DFT results

two-step (AB) thermal ALD of Ir on single-crystal Ir(111), A = IrH(PF3)4, B = HCHO, doses: 10 Pa for 2 s then 100 Pa for 10 s, with 5 s purges; a mean-field microkinetic model on RPBE//rev-vdW-DF2 (worse than guessing on published processes) (remark: this model missed its lab check; no growth of Ir; that may be false, as this functional puts deposition too far uphill); net areal density of Ir atoms added per cycle at 100 °C: 0.00 atoms/nm²; net areal density of Ir atoms added per cycle at 200 °C: 0.00 atoms/nm²; net areal density of Ir atoms added per cycle at 300 °C: 0.00 atoms/nm²; net areal density of Ir atoms added per cycle at 400 °C: 0.00 atoms/nm²